DFT results

[HSE06 on r²SCAN geometries] amorphous InGaZnO4 (cooled at 270 K/ps), Zn atom (bonded to 4 O; 3.88 Å from the defect) at an O vacancy (charge +2; the missing O was bonded to 2 In and 1 Ga; nearest metals Ga at 1.9 Å, In at 2.4 Å, In at 2.6 Å, Ga at 3.5 Å and Ga at 3.5 Å) (remark: such values missed their lab check; a learned potential made the glass): ⁶⁷Zn quadrupolar coupling constant C_Q = -13.1 MHz
[r²SCAN with semicore states] In-Zn-O in the amorphous phase (In:Zn at. ratio 2:1), Zn atom (bonded to 4 O at 1.93 to 2.13 Å), quenched, defect-free, sample ID 2 (remark: such values missed their lab check; a learned potential made the glass): ⁶⁷Zn quadrupolar coupling constant C_Q = -30.1 MHz
[r2SCAN meta-GGA] amorphous 5:1:6 indium-gallium-zinc oxide, Zn atom (bonded to 4 O at 1.89 to 1.99 Å) (the higher in coupling of 2 such), quenched, defect-free, sample ID 3 (remark: such values missed their lab check; a learned potential made the glass): ⁶⁷Zn quadrupolar coupling constant C_Q = 23.5 MHz, quadrupolar asymmetry = 0.82
[HSE06 on r²SCAN geometries] Ga-Zn-O in the amorphous phase (Ga:Zn at. ratio 2:1), Zn atom (bonded to 5 O at 1.93 to 2.15 Å), quenched, defect-free, sample ID 2 (remark: such values missed their lab check; a learned potential made the glass): ⁶⁷Zn quadrupolar coupling constant C_Q = 26.0 MHz
[LAK on r²SCAN geometries] amorphous 1:3:6 indium-gallium-zinc oxide, Zn atom (bonded to 4 O; 2.58 Å from the defect) at an O vacancy (charge +2; the missing O was bonded to 1 In and 2 Zn; nearest metals In at 2.3 Å, Zn at 2.6 Å, Zn at 2.9 Å, Zn at 2.9 Å and Zn at 3.1 Å) (remark: such values missed their lab check; a learned potential made the glass): ⁶⁷Zn quadrupolar coupling constant C_Q = 37.1 MHz
[LAK on r²SCAN geometries] amorphous 1:1:2 indium-gallium-zinc oxide, Zn atom (bonded to 4 O and 1 H; to 4 O without the defect; 1.68 Å from the defect) at interstitial H (charge -1; as H on metal; nearest metals Zn at 1.7 Å, Zn at 1.7 Å, Ga at 2.5 Å, Zn at 3.0 Å and Ga at 3.2 Å) (remark: such values missed their lab check; a learned potential made the glass; usually not the lowest form at this charge): ⁶⁷Zn quadrupolar coupling constant C_Q = 23.7 MHz
[LAK on r²SCAN geometries] In-Zn-O in the amorphous phase (In:Zn at. ratio 1:3), Zn atom (bonded to 4 O; 3.08 Å from the defect) at an O vacancy (charge 0; the missing O was bonded to 1 In and 3 Zn; nearest metals Zn at 1.4 Å, Zn at 1.8 Å, In at 2.0 Å, Zn at 2.5 Å and Zn at 3.1 Å) (remark: such values missed their lab check; a learned potential made the glass; the structure isn't a minimum in HSE06): ⁶⁷Zn quadrupolar coupling constant C_Q = 14.4 MHz
[r2SCAN meta-GGA] amorphous 4:2:3 indium-gallium-zinc oxide, Zn atom (bonded to 4 O; 3.30 Å from the defect) at an O vacancy holding one H (charge -1; as H on metal; the missing O was bonded to 3 In; nearest metals In at 1.4 Å, In at 2.1 Å, In at 2.3 Å, Zn at 2.9 Å and Zn at 3.3 Å) (remark: such values missed their lab check; a learned potential made the glass; it may ionize in a larger cell; metals trap two of the electrons, and in HSE06 such forms are almost never as stable as charge +1): ⁶⁷Zn quadrupolar coupling constant C_Q = 25.9 MHz, quadrupolar asymmetry = 0.69
[HSE06 on r²SCAN geometries] amorphous In-Ga-Zn oxide (In:Ga:Zn = 2:2:1), Zn atom (bonded to 5 O at 1.97 to 2.30 Å), defect-free, quenched sample 4 (remark: such values missed their lab check; a learned potential made the glass): ⁶⁷Zn quadrupolar coupling constant C_Q = 18.3 MHz
[LAK on r²SCAN geometries] amorphous 1:3:2 indium-gallium-zinc oxide, Zn atom (bonded to 4 O; 3.90 Å from the defect) at an O vacancy holding one H (charge +1; as H on metal; the missing O was bonded to 1 In and 2 Ga; nearest metals Ga at 1.9 Å, Ga at 1.9 Å, In at 2.7 Å, Zn at 3.4 Å and In at 3.5 Å) (remark: such values missed their lab check; a learned potential made the glass): ⁶⁷Zn quadrupolar coupling constant C_Q = -20.5 MHz
[HSE06 on r²SCAN geometries] amorphous In-Ga-Zn oxide (In:Ga:Zn = 2:1:1), Zn atom (bonded to 4 O; 2.85 Å from the defect) at an O vacancy holding one H (charge +1; as H on metal; the missing O was bonded to 1 Ga and 2 Zn; nearest metals Ga at 1.9 Å, Zn at 2.0 Å, Zn at 2.8 Å, Zn at 3.0 Å and Zn at 3.3 Å) (remark: such values missed their lab check; a learned potential made the glass): ⁶⁷Zn quadrupolar coupling constant C_Q = 20.3 MHz
[HSE06 on r²SCAN geometries] amorphous In-Ga-Zn oxide (In:Ga:Zn = 2:1:3), Zn atom (bonded to 5 O; to 6 O without the defect; 2.62 Å from the defect) at an O vacancy (charge 0; the missing O was bonded to 1 In, 1 Ga and 2 Zn; nearest metals Ga at 1.7 Å, In at 1.9 Å, Zn at 2.0 Å, Zn at 2.6 Å and Ga at 2.8 Å) (remark: such values missed their lab check; a learned potential made the glass; it may ionize in a larger cell): ⁶⁷Zn quadrupolar coupling constant C_Q = 20.3 MHz